First-principles data

wurtzite AlN [P63mc], Sc on Al's site next to Si on Al's site, charge 0, spin 1/2, about C1 symmetry, nucleus: Al with 4 N at 1.86 to 1.91 Å, 5.29 Å from the atom with the most spin
functional: hybrid DFT (HSE06)
remark: the isotropic part lacks core polarization
principal ²⁷Al hyperfine coupling of smallest magnitude: 29.4 MHz
intermediate-magnitude principal value of the ²⁷Al hyperfine tensor: 29.7 MHz
largest-magnitude principal value of the ²⁷Al hyperfine tensor: 34.1 MHz

α-aluminum oxide, Ga-Cl pair (Ga_Al–Cl_O), charge +2, spin 1/2, about C1 symmetry, nucleus: Al with 6 O at 1.81 to 2.02 Å, 1.86 Å from the atom with the most spin
functional: hybrid DFT (HSE06)
remark: the isotropic part lacks core polarization
principal ²⁷Al hyperfine coupling of smallest magnitude: -25.9 MHz
intermediate-magnitude principal value of the ²⁷Al hyperfine tensor: -28.3 MHz
largest-magnitude principal value of the ²⁷Al hyperfine tensor: -28.5 MHz